Calculated properties

transition-state theory on optB88-vdW//r2SCAN+rVV10 run on amorphous SiO2 with 4.1 OH per nm², HfCl4 adsorbed on a full inhibitor layer of benzotriazole (bound by benzotriazole + OH* → C6H4N3* + H2O; 2.1 per nm²), less one molecule per cell,, 1.45 nm² cell, gas at 10 Pa (remark: not checked against measurements; one patch of a glass that a learned potential made; the reference layer relaxed to a lower form; the slab has a lower form; with estimated vibrations) finished: log10 of the equilibrium fractional coverage by the intact molecule at 250 °C, ignoring reactions = -0.2
transition-state theory on optB88-vdW//r2SCAN+rVV10 run on Ru (0001), bare, tetrakis(ethylmethylamido)hafnium adsorbed on a full inhibitor layer of trimethoxy(propyl)silane (bound by Si(nPr)(OMe)3 → SiC6H15O3* + ½ H2; 1.9 per nm²), less one molecule per cell,, 1.57 nm² cell, gas at 10 Pa (remark: not checked against measurements; the inhibitors move aside, over an unknown barrier; with estimated vibrations) finished: log10 of the equilibrium fractional coverage by the intact molecule at 250 °C, ignoring reactions = -1.3
transition-state theory on rev-vdW-DF2//r2SCAN+rVV10 run on clean TiN(100) surface, (1-ethyl-1,4-cyclohexadiene)(ethylbenzene)ruthenium adsorbed on a full inhibitor layer of trimethoxy(propyl)silane (bound by Si(nPr)(OMe)3 → SiC5H13O2* + CH3O*; 1.7 per nm²), 1.78 nm² cell, gas at 10 Pa (remark: not checked against measurements; its electronic state is in doubt; with estimated vibrations) finished: log10 of the equilibrium fractional coverage by the intact molecule at 250 °C, ignoring reactions = -10.3
transition-state theory on rev-vdW-DF2//r2SCAN+rVV10 run on W (110), bare, bis(ethylbenzene)molybdenum adsorbed on a full inhibitor layer of butanethiol (bound by BuSH → C4H9* + S* + ½ H2; 2.7 per nm²), less one molecule per cell,, 1.48 nm² cell, gas at 10 Pa (remark: not checked against measurements; a structure isn't fully relaxed; with estimated vibrations) finished: log10 of the equilibrium fractional coverage by the intact molecule at 250 °C, ignoring reactions = -5.2